Computed values

* triclinic C$_{13}$H$_{10}$FNO (space group P$\bar{1}$, #2): r2SCAN+rVV10 shifted to the HSE06 gap long-wavelength refractive index 1.83, ε$_{inf}$ 3.36, refractive index at a wavelength of 589 nm 1.89, optical anisotropy Δn in the long-wavelength limit 0.430, birefringence value (Δn) at λ = 589 nm 0.501, Abbe number (ν$_{d}$) 18